Calculations on WReSeTe$_3$ in Pm, monoclinic with optB88-vdW yield a calculated band gap of 0.00 eV.
Calculations on RbBe$_2$BO$_3$F$_2$ in R32, rhombohedral with GGA-PBEsol yield a formation energy of -2.89 eV/atom.
Calculations on a sheet of TiSe2 with GGA-PBE yield a work function of 5.37 eV.
Calculations on Hg2Zn4Se3Te3 in P3m1 (+4.5% shear strain between [11-20] and [0001]) with GGA-PBEsol yield a lowest optical phonon at the zone centre (negative if imaginary) of 18.83 cm⁻¹.